one H2 molecule on free-standing graphene with a divacancy whose 4 rim atoms are replaced by N
functional: rev-vdW-DF2 on r²SCAN+rVV10 geometries
remark: r2SCAN+rVV10 missed its lab check on the few such cases measured; the molecule can also react with the sheet
adsorption energy (in its physisorption well, negative if bound): -0.103 eV

AlMe2Cl adsorbed on bare zinc-blende ZnS(110), coverage 0.82 per nm², intact
functional: RPBE-D3//r²SCAN+rVV10
remark: the same calculation in r2SCAN+rVV10 missed its lab check
adsorption energy (against half a free [AlMe2Cl]2 molecule): -0.83 eV

AlCl3 adsorbed on Si(100)-(2×1), with one F on each dimer atom, coverage 0.85 per nm², intact
functional: r²SCAN+rVV10
remark: not checked against measurements; at best metastable, as a reacted form is lower in r2SCAN+rVV10
adsorption energy (against half a free Al2Cl6 molecule): -0.33 eV

AlMe3 adsorbed on β-Si3N4(0001) with 6.0 NH2 and 6.0 NH per nm², coverage 0.67 per nm², intact
functional: r²SCAN+rVV10
remark: not checked against measurements
adsorption energy (against half a free Al2Me6 molecule): -0.92 eV

atomic boron on Rh(111), 1.8 B atoms/nm², most stable site
functional: RPBE on rescaled rev-vdW-DF2 geometries
remark: the same calculation in rev-vdW-DF2 missed its lab check on pure metals
adsorption energy (B taken from gaseous BH3 minus 3/2 H2, negative if exothermic): -1.05 eV

AlMe3 adsorbed on bare tetragonal SrTiO3(001), SrO-ended, coverage 0.83 per nm², intact
functional: rev-vdW-DF2//r²SCAN+rVV10
remark: not checked against measurements; the real surface's reconstruction is left out
adsorption energy (against half a free Al2Me6 molecule): -2.36 eV

clean GaN(0001̄) surface with gallium adatoms in a (2×2) arrangement, reaction AlCH3(g) → AlCH3* (adsorption of a growth species), 1.05 nm² cell
functional: rev-vdW-DF2//r²SCAN+rVV10
remark: not checked against measurements; a bond of the slab itself opens
adsorption energy (negative if bound): -5.01 eV

one Ne atom on free-standing monolayer 1H-MoS2 with O in place of one S of the upper face
functional: r²SCAN+rVV10
remark: r2SCAN+rVV10 missed its lab check on the few such cases measured
adsorption energy (in its physisorption well on the upper side, negative if bound): -0.076 eV

AlMe2Cl adsorbed on hydroxylated monoclinic ZrO2(-111), with 2.3 terminal OH, 2.3 bridging OH and 2.3 H2O per nm², coverage 0.75 per nm², intact
functional: HSE06-D3//r²SCAN+rVV10
remark: not checked against measurements; a bond of the surface opens
adsorption energy (against half a free [AlMe2Cl]2 molecule): -1.65 eV

AlMe2Cl adsorbed on chlorinated α-Al2O3(0001), with 5.1 terminal Cl and 5.1 bridging OH per nm², coverage 0.73 per nm², intact
functional: rev-vdW-DF2//r²SCAN+rVV10
remark: not checked against measurements
adsorption energy (against half a free [AlMe2Cl]2 molecule): -0.06 eV

atomic nitrogen on Pt(111), 2.1 N atoms/nm², most stable site
functional: RPBE on rescaled rev-vdW-DF2 geometries
remark: the same calculation in rev-vdW-DF2 missed its lab check on pure metals
adsorption energy (N taken from gaseous NH3 minus 3/2 H2, negative if exothermic): 1.32 eV

AlCl₃ adsorbed on AlN(101̄0) with one NH₂ on each top Al and one H on each top N, coverage 1.08 per nm², intact
functional: ωB97M-V//r²SCAN+rVV10
remark: not checked against measurements
adsorption energy (against half a free Al2Cl6 molecule): -1.81 eV

NH₃/h-BN (single molecule, free-standing monolayer, vacancy of one N and its three neighbours, 6 rim atoms replaced by O)
functional: rev-vdW-DF2 on r²SCAN+rVV10 geometries
remark: r2SCAN+rVV10 missed its lab check on the few such cases measured
adsorption energy (in its physisorption well, negative if bound): -0.270 eV

one He atom on free-standing monolayer h-BN with a six-atom hole (one ring) whose 6 rim atoms each carry one H
functional: rev-vdW-DF2 on r²SCAN+rVV10 geometries
remark: r2SCAN+rVV10 missed its lab check on the few such cases measured
adsorption energy (in its physisorption well, negative if bound): -0.021 eV

AlMe3 adsorbed on α-quartz SiO2(0001) with 9.7 geminal silanols per nm², coverage 0.70 per nm², intact
functional: ωB97M-V//r²SCAN+rVV10
remark: the same calculation in r2SCAN+rVV10 missed its lab check
adsorption energy (against half a free Al2Me6 molecule): -0.50 eV

atomic phosphorus on Ru(0001), 1.7 P atoms/nm², most stable site
functional: r²SCAN+rVV10 on rescaled rev-vdW-DF2 geometries
remark: the same calculation in rev-vdW-DF2 missed its lab check on pure metals
adsorption energy (P taken from gaseous PH3 minus 3/2 H2, negative if exothermic): -2.28 eV

AlCl₃ on wurtzite ZnO(0001) fluorinated with 5.6 nm⁻² bridging F, coverage 0.92 per nm², intact
functional: rev-vdW-DF2//r²SCAN+rVV10
remark: not checked against measurements; partly dissociated, with a bond stretched by over 18%; the slab has an unscreened polarization field; at best metastable, as a reacted form is lower in r2SCAN+rVV10; a bond of the surface opens
adsorption energy (against half a free Al2Cl6 molecule): -2.62 eV

adsorbate-free InN(112̄0), reaction GaCl(g) → GaCl* (adsorption of a growth species), 1.40 nm² cell
functional: rev-vdW-DF2//r²SCAN+rVV10
remark: not checked against measurements
adsorption energy (negative if bound): -1.94 eV

AlMe2Cl adsorbed on bare monoclinic HfO2(-111), coverage 0.76 per nm², intact
functional: ωB97M-V//r²SCAN+rVV10
remark: not checked against measurements
adsorption energy (against half a free [AlMe2Cl]2 molecule): -2.31 eV

B adsorbed on Co/Si-terminated CoSi(100), 1.3 B atoms/nm², most stable site
functional: r²SCAN+rVV10 on rescaled rev-vdW-DF2 geometries
remark: the same calculation in rev-vdW-DF2 missed its lab check on pure metals; the slab may have a lower magnetic state; the clean slab may be magnetic; run without spin, though it may be magnetic
adsorption energy (B taken from gaseous BH3 minus 3/2 H2, negative if exothermic): 0.15 eV

dimethylaluminum chloride on clean Au(111), coverage 0.86 per nm², intact
functional: rev-vdW-DF2
remark: the same calculation in r2SCAN+rVV10 missed its lab check; the real surface's reconstruction is left out
adsorption energy (against half a free [AlMe2Cl]2 molecule): -0.20 eV

atomic H on the Al/Ni-terminated NiAl(110) surface, 1.4 H atoms/nm², most stable site
functional: r²SCAN+rVV10 on rescaled rev-vdW-DF2 geometries
remark: the same calculation in rev-vdW-DF2 missed its lab check on pure metals
adsorption energy (H taken from gaseous ½ H2, negative if exothermic): -0.47 eV

AlMe3 adsorbed on bare rutile TiO2(110), coverage 0.87 per nm², intact
functional: rev-vdW-DF2//r²SCAN+rVV10
remark: not checked against measurements; partly dissociated, with a bond stretched by over 18%; depends on the slab's thickness; at best metastable, as a reacted form is lower in r2SCAN+rVV10
adsorption energy (against half a free Al2Me6 molecule): -0.82 eV

Si₀.₅Ge₀.₅(100)-(2×1) with Cl-capped dimers (one Cl per dimer atom) and adsorbed AlCl₃, coverage 0.82 per nm², intact
functional: rev-vdW-DF2//r²SCAN+rVV10
remark: not checked against measurements; one random arrangement of the alloy
adsorption energy (against half a free Al2Cl6 molecule): 0.08 eV

H-covered GaP(001)-2×2, reaction GaCl(g) → GaCl* (adsorption of a growth species), one H on each dimer, 1.18 nm² cell
functional: rev-vdW-DF2//r²SCAN+rVV10
remark: not checked against measurements
adsorption energy (negative if bound): -0.68 eV

BH3 adsorbed on bare Ge(100), with buckled dimers (p(2×2)), coverage 0.78 per nm², intact
functional: rev-vdW-DF2//r²SCAN+rVV10
remark: the same calculation in r2SCAN+rVV10 missed its lab check
adsorption energy (against half a free B2H6 molecule): -0.17 eV

F adsorbed on Al/Ir-terminated IrAl(110), 2.0 F atoms/nm², most stable site
functional: RPBE on rescaled rev-vdW-DF2 geometries
remark: the same calculation in rev-vdW-DF2 missed its lab check on pure metals; has an imaginary mode, so a lower structure may lie near
adsorption energy (F taken from gaseous HF minus ½ H2, negative if exothermic): -0.58 eV

AlMe2Cl adsorbed on bare NiO(100), coverage 0.73 per nm², intact
functional: rev-vdW-DF2//r²SCAN+rVV10
remark: not checked against measurements; no Hubbard U
adsorption energy (against half a free [AlMe2Cl]2 molecule): -1.57 eV

F adsorbed on Ni/Si-terminated NiSi(111), axes b < a < c, 1.3 F atoms/nm², most stable site
functional: BEEF-vdW on rescaled rev-vdW-DF2 geometries
remark: the same calculation in rev-vdW-DF2 missed its lab check on pure metals
adsorption energy (F taken from gaseous HF minus ½ H2, negative if exothermic): -1.80 eV

Si adsorbed on Al/Sc-terminated Al₃Sc(111), 1.1 Si atoms/nm², most stable site
functional: r²SCAN+rVV10 on rescaled rev-vdW-DF2 geometries
remark: the same calculation in rev-vdW-DF2 missed its lab check on pure metals
adsorption energy (Si taken from solid Si, negative if exothermic): -0.41 eV

AlMe3 adsorbed on Cu(100), with half a layer of Cl in fourfold hollows (c(2×2)), coverage 0.99 per nm², intact
functional: vdW-DF2
remark: not checked against measurements; may include a relaxation of the slab itself
adsorption energy (against half a free Al2Me6 molecule): -0.24 eV

atomic N on the Si-terminated C54-TiSi2(111) surface, axes a < b < c, 1.5 N atoms/nm², most stable site
functional: rev-vdW-DF2
remark: this method missed its lab check on pure metals; the clean surface is partly reconstructed
adsorption energy (N taken from gaseous NH3 minus 3/2 H2, negative if exothermic): -0.47 eV